Calculated properties

Crystal  Symmetry  Case  Method  Remark  Result
Cs2KAsI6  Fm-3m  -  DFT-PBEsol  doubtful  hole eff. mass (directional harmonic avg.) 1.069 mₑ
Na3SI  R3  on the lattice of Ag3SI  r²SCAN+D4  -  hole eff. mass (directional harmonic avg.) 0.843 mₑ
InAlS3  Cm  -2% uniaxial strain along [010]  PBE+D3(BJ)  -  hole eff. mass (directional harmonic avg.) 0.605 mₑ; ΔE vs. the undeformed cell 2.442 meV atom⁻¹; axial stress under uniaxial loading (tensile positive) -1.894 GPa
Sr2ZnMoO6  Fm-3m  -  DFT-PBE  doubtful  hole eff. mass (directional harmonic avg.) 0.725 mₑ